Calculated properties

(0001)-oriented HfTi$_2$C$_2$Bi surface (P6$_3$/mmc, No. 194) / DFT (r2SCAN) / γ$_{surf}$ 0.64 J/m2
Ti-Ta-W compound Ti$_8$Ta$_{17}$W$_7$ (Fm-3m, No. 225) / DFT (r2SCAN) / total magnetic moment per atom 0.20 Bohr magnetons per atom
Si3O6S (P21) / DFT (r2SCAN) / shear modulus G 34 GPa / Young's modulus E 70 GPa
Hf$_2$ZrC$_2$OF (R3m, No. 160) / DFT (r2SCAN) / ρ 9.76 g/cc / cohesive energy per atom 7.39 eV/atom / density of states at the Fermi level 0.154 per eV per atom
Hf (Cm, No. 8) / DFT (r2SCAN) / enthalpy of formation 0.03 eV/atom
La6YBiO12 (R-3) / G₀W₀@r2SCAN / calculated E$_g$ (G0W0) 4.74 eV
PtGe$_2$O$_6$ (P2$_1$/c, No. 14) / DFT (r2SCAN) / enthalpy of formation -1.42 eV/atom
copper vanadium oxide Cu$_3$VO$_4$ (I-42m, No. 121) / DFT (r2SCAN) / ρ 5.53 g/cc / decomposition energy (negative if stable) 53 meV/atom / cohesive energy per atom 4.81 eV/atom
BeB2O4 (I-42d) / DFT (r2SCAN) / enthalpy of formation -2.56 eV/atom
zinc gallium chloride ZnGa$_2$Cl$_4$ (P2$_1$/c, No. 14), (2 0 -1) surface plane / r2SCAN+rVV10 (remark: perhaps lowered by a distortion) / γ$_{surf}$ 0.18 J/m2
lutetium zirconium beryllium silicide LuZrBe$_2$Si$_2$ (P-3m1, No. 164) / DFT (r2SCAN) / atomic volume 15.3 Å^3/atom
tungsten molybdenum oxide WMoO$_6$ (Pc, No. 7) / DFT (r2SCAN) / ρ 5.83 g/cc / decomposition energy (negative if stable) 8 meV/atom / cohesive energy per atom 6.01 eV/atom
titanium oxide TiO$_2$ (Fmm2, No. 42) / hybrid DFT (HSE06) / calculated VBM–CBM gap 3.43 eV; vs experiment: TiO2 (phase not stated): band gap = 3.2 eV
Zr-Co compound Zr$_3$Co (Pnma, No. 62) / DFT (r2SCAN) / ρ 6.86 g/cc / decomposition energy (negative if stable) 44 meV/atom / cohesive energy per atom 5.55 eV/atom / density of states at the Fermi level 1.20 per eV per atom; vs experiment: Zr3Co (PuBr3 (BRe3) type, Cmcm): density = 7.07 g/cm³
yttrium gallium telluride YGaTe (P-3m1, No. 164), (0001) surface plane / DFT (r2SCAN) / γ$_{surf}$ 0.04 J/m2
zirconium tin oxide ZrSn$_2$O$_6$ (Pnnm, No. 58) / the study of doping limits (r2SCAN, against HSE06's band edges) / p-type doping limit above the VBM 0.87 eV / n-type pinning energy below the CBM -1.11 eV
strontium iron titanium oxide Sr$_3$Fe$_2$TiO$_9$ (P4/mmm, No. 123) / r2SCAN+U / largest site-resolved magnetic moment 3.49 μ_B / magnetization 0.54 T / absolute value of the spin polarization at E$_F$ 92 % / energetic preference for ferromagnetism over the lowest-lying alternative ordering 6 meV per magnetic atom
TbNi4B (P6/mmm), (11-22) surface, no spin / DFT (r2SCAN) / γ$_{surf}$ 2.11 J/m2
Ca-Mg-Ga compound Ca$_6$MgGa$_5$ (Cmmm, No. 65) / DFT (r2SCAN) / shear modulus G 23 GPa / Young's modulus E 57 GPa
vanadium molybdenum carbide V$_2$MoC$_3$ (C2/m, No. 12), hydrogen interstitial ($\mathrm{H_{i}}$) / DFT (r2SCAN) / single-atom hydrogen binding energy in the host -1.49 eV / volume change on inserting one H atom 3.9 Å^3 / M$_{tot}$(host cell + one H atom) − M$_{tot}$(host cell) 0.00 μ_B
KYHf$_2$Te$_2$O$_{12}$ (P-3, No. 147) / DFT (r2SCAN) / shear modulus G 37 GPa / Young's modulus E 94 GPa
Li2MgGeSe4 (Pmn21) / r2SCAN+rVV10 / total magnetic moment per atom 0.00 Bohr magnetons per atom
Ruddlesden–Popper Ba$_3$Sn$_2$O$_7$ / DFT (r2SCAN) / calculated VBM–CBM gap 2.62 eV
Co5Pt4 (Cmcm) / DFT (r2SCAN) / largest site-resolved magnetic moment 2.16 μ_B / magnetization 1.13 T / absolute value of the spin polarization at E$_F$ 60 % / energetic preference for ferromagnetism over the lowest-lying alternative ordering 31 meV per magnetic atom
SiTe2 (P63mc) / r2SCAN+rVV10 / total magnetic moment per atom 0.00 Bohr magnetons per atom
Nb6ZnC3Sb2 (Cmcm) / DFT (r2SCAN) / bulk modulus 178 GPa
Sr$_3$Ca$_3$Sc$_2$Ir$_2$O$_{12}$ (R32, No. 155) / hybrid DFT (HSE06) / calculated VBM–CBM gap 3.89 eV
ScRhZrRuTe$_2$ (R3m, No. 160) / DFT-PBEsol / atomic volume 20.3 Å^3/atom
Sb$_3$O$_4$F$_7$ (P2$_1$/m, No. 11) / r2SCAN+rVV10 / total magnetic moment per atom 0.00 Bohr magnetons per atom
scandium hafnium selenide Sc$_6$HfSe$_8$ (Fm-3m, No. 225) / DFT (r2SCAN) / enthalpy of formation -1.80 eV/atom
zirconium sulfide Zr$_3$S$_4$ (Cmmm, No. 65) / DFT (r2SCAN) / total magnetic moment per atom 0.00 Bohr magnetons per atom
barium thorium molybdenum antimonide Ba$_3$Th$_3$MoSb$_2$ (P-62m, No. 189) / DFT-PBEsol / enthalpy of formation -0.30 eV/atom